Simulation summary

When the neutral point defect Va_Cu (site 1 of 2) in Cu3VSe2Te2 (Cmm2, no. 35) (32-atom simulation cell, with respect to the elemental phases) is calculated with PET-OMat-S (machine-learned potential), the formation energy is 0.68 eV.
We ran GGA-PBEsol on the point defect Cl_B (site 1 of 2) in Ta3AlB8 (P6/mmm, no. 191) (4.17% Cl substitution) and found that its density of electronic states g(E) within roughly 0.4 eV on either side of the Fermi level is 0.207 states/eV per atom.
When the (100) surface of LiFeCl4 (I-4) (5.6 Å film) is calculated with HSE, the conduction band minimum below the vacuum level is 5.15 eV.
When a (10-10)-oriented film of YbAuSb (~8 Å thick, outermost Au replaced by Cu) is calculated with GGA-PBEsol, the work function Φ is 4.09 eV.
When the Ba5ZnIn2 (010) surface (Pbam, no. 55) (7.1 Å thick) is calculated with HSE, the calculated band-gap energy is 0.00 eV.
We ran HSE on LaPdPb (P31m, no. 157) and found that its density of electronic states g(E) within roughly 0.4 eV on either side of the Fermi level is 0.312 states/eV per atom.
We ran r²SCAN on the neutral point defect Va_Br (site 1 of 2) in Na2AgSbBr6 (R3, no. 146) (40-atom simulation cell, with respect to the elemental phases) and found that its formation energy is 2.58 eV.
We ran PET-OMat-S (machine-learned potential) on the point defect Sn_Al in YPd5Al2 (Fmmm, no. 69) (substitution level 1/8) and found that its ΔE_sub is 1.48 eV.